Q: What does r²SCAN+rVV10 give for N substituting for O at the 180° domain wall on (010) in ferroelectric orthorhombic (Pca2_1) Hf0.5Zr0.5O2 (with the tetragonal pattern kept and the polar layers in register, cations ordered in planes that alternate along c, charge -1, defect at (0.25, 0.25, 0.25) of the non-polar parent's cell, 4-fold O site, one defect per 53 Å² of wall, wall moving with oxygen staying in its cation tetrahedron) (remark: not checked against measurements; uncorrected for its images' field, which can attract the wall)?
A: The E_b (wall step through the defect, easier direction) is 0.119 eV, the harder-direction activation barrier for a domain-wall step across the defect is 0.326 eV, the maximum cumulative energy rise as the domain wall passes the defect, easier direction is 0.351 eV and the overall energy barrier for the domain wall to pass the defect, harder direction is 0.359 eV.